{"compound": "N-Nb2O5", "space_group": "C2/m", "system": "-2.4% biaxial strain in the (001) plane", "method": "HSE06", "calculated E_g^dir [eV]": 3.732, "strain energy per atom [meV/atom]": 21.68, "avg. in-plane stress (+ = tension) [GPa]": -10.26, "experiment": "unstrained Nb2O5 (orthorhombic, Pbam): band gap = 3.5 eV"}
{"compound": "tetragonal CuBaPTe4", "space_group": "#82", "method": "HSE06", "calculated E_g^dir [eV]": 1.581, "harmonic average of the effective mass of holes over crystal directions [m_e]": 0.391}
{"compound": "rhombohedral Cs-Na-Bi compound CsNa2Bi", "space_group": "#160", "method": "HSE06", "calculated E_g^dir [eV]": 0.333}
{"compound": "orthorhombic C5H5NO3", "space_group": "#62", "system": "external pressure of 2 GPa", "method": "HSE06+D3(BJ)", "calculated E_g^dir [eV]": 4.891}
{"compound": "tetragonal AgRaSF", "space_group": "#129", "method": "PBEsol", "calculated E_g^dir [eV]": 1.219}
{"compound": "triclinic C20H10N2", "space_group": "#2", "method": "evGW0@r2SCAN", "calculated E_g^dir [eV]": 2.619}
{"compound": "cubic sodium silver hafnium telluride NaAg3HfTe4", "space_group": "#215", "method": "LDA", "calculated E_g^dir [eV]": 1.891}
{"compound": "orthorhombic lutetium sulfide Lu2S3", "space_group": "#62", "method": "rev-vdW-DF2", "calculated E_g^dir [eV]": 0.587}
{"compound": "trigonal PtCs2TeO6", "space_group": "#164", "method": "HSE06", "calculated E_g^dir [eV]": 4.882}
{"compound": "Cs2Rb2KCuSb2", "space_group": "R-3m", "method": "DSH", "calculated E_g^dir [eV]": 1.748}
{"compound": "monoclinic Zn2Cu4SiGeS8", "space_group": "#5", "system": "ε_[010] = +3%, uniaxial", "method": "HSE06", "calculated E_g^dir [eV]": 2.330}
{"compound": "orthorhombic thallium nickel selenide Tl2Ni3Se4", "space_group": "#69", "method": "LC-ωPBE", "calculated E_g^dir [eV]": 4.387}